4H-silicon carbide (P6₃mc), F–P complex (Fᵢ–P_Si), 4H polytype, charge +1, spin 1/2, on the quasi-cubic site of Si, about C1 symmetry, nucleus: C with 4 Si at 1.87 to 1.89 Å, 2.68 Å from the atom with the most spin by r²SCAN on HSE06 geometries (remark: this charge is never the stable one; in a test radical the isotropic part was over 25% off the all-electron value) → isotropic ¹³C hyperfine coupling constant 41.6 MHz, dipolar ¹³C hyperfine coupling constant T (A∥ = a_iso + 2T) 6.31 MHz
C (Fd-3m), N on C's site next to a vacancy of C, charge 0, spin 1/2, about Cs symmetry, nucleus: C with 4 C at 1.53 to 1.55 Å, 2.42 Å from the atom with the most spin, mean of 2 alike, the higher in isotropic coupling's size of 2 such by r²SCAN on HSE06 geometries (remark: may be spin-contaminated; in a test radical the isotropic part was over 25% off the all-electron value) → isotropic ¹³C hyperfine coupling constant 37.5 MHz, dipolar ¹³C hyperfine coupling constant T (A∥ = a_iso + 2T) 5.13 MHz